Calculated properties

H2SO4 (C2/c) by DFT-HSE06 => theoretical min. direct gap 8.72 eV
Na2S (P63/mmc) by DFT-HSE06 => theoretical min. direct gap 2.74 eV, crystal density 2.13 g cm⁻³, energy relative to competing phases 106 meV atom⁻¹; vs measured: Na2S (cubic, Fm-3m): density 1.856 g/cm³ (287 K)
AgLuPbF6 (P-6) by PBE0 => theoretical min. direct gap 6.53 eV, theoretical energy gap including spin-orbit interaction 6.05 eV, energy relative to competing phases 12 meV atom⁻¹
Bi3LaCa3 (R3c) by DFT-HSE06 => theoretical min. direct gap 0.91 eV
BeLi2P4O12 (P-4) by DFT-HSE06 => theoretical min. direct gap 7.83 eV, crystal density 2.54 g cm⁻³, energy relative to competing phases 53 meV atom⁻¹
VFeO4 (P-421m) by PBE+U => theoretical min. direct gap 0.89 eV; vs measured: VFeO4 (P-1): optical gap 2.1 eV
ordered ZrI0.5Br1.5 (Pm) by DFT-HSE06 => theoretical min. direct gap 0.81 eV
BaSiF6 (R-3m) by DFT-HSE06 => theoretical min. direct gap 10.04 eV, crystal density 4.35 g cm⁻³, energy relative to competing phases -121 meV atom⁻¹; vs measured: density 4.29 g/cm³ (rhombohedral)
AcCs2Br5 (P21/m) by DFT-HSE06 => theoretical min. direct gap 5.49 eV
GaTlSe2 (I4/mcm) by HSEsol => theoretical min. direct gap 0.79 eV, crystal density 7.06 g cm⁻³; vs measured: density 6.72 g/cm³ (TlSe type, high-pressure form II, directly measured density)
KCdAs (P4/nmm) by HSEsol => theoretical min. direct gap 0.80 eV, crystal density 4.69 g cm⁻³, energy relative to competing phases -109 meV atom⁻¹
Al2Cs2As2O7 (P-3m1) by DFT-HSE06 => theoretical min. direct gap 5.55 eV